HSE06 gives PtS₂ [R-3m, rhombohedral] a calculated least direct gap of 2.01 eV.
HSE06 gives LiHf₂Co₂CuSn₂ [R3m, rhombohedral] a calculated least direct gap of 0.84 eV.
r2SCAN+U gives MgMo2O4 [Fd-3m] a calculated least direct gap of 3.36 eV.
HSE06 gives Ga₂Se₅ [I4/m, tetragonal] a calculated least direct gap of 2.35 eV and a calculated band gap with spin-orbit coupling of 2.26 eV.
HSE06 gives Ti₃Po₂O₁₀ [P-1, triclinic] a calculated least direct gap of 3.32 eV, a calculated band gap with spin-orbit coupling of 2.61 eV, a density of 6.79 g/cm³ and an energy above competing phases of 49 meV/atom.
r2SCAN+U gives TlCuO [I-4m2, tetragonal] a calculated least direct gap of 1.32 eV.
HSE06+D3 predicts that GePH [R3m, rhombohedral] has a calculated least direct gap of 2.97 eV, a density of 3.33 g/cm³ and an energy above competing phases of 113 meV/atom.
HSE06 gives Sc₂PdB₃C₃Bi [P3, trigonal] a calculated least direct gap of 0.21 eV.
HSE06 predicts that KNbS₂ [R3m, rhombohedral] has a calculated least direct gap of 1.61 eV.
HSE06 predicts that Sn₅O₉ [P2/m, monoclinic] has a calculated least direct gap of 1.83 eV.
HSE06 gives MgAs₂Te₂Se₂ [Pnma, orthorhombic] a calculated least direct gap of 1.12 eV.
HSEsol gives BiScO₃ [R3c, rhombohedral] a calculated least direct gap of 4.36 eV, a density of 7.47 g/cm³ and an energy above competing phases of 30 meV/atom.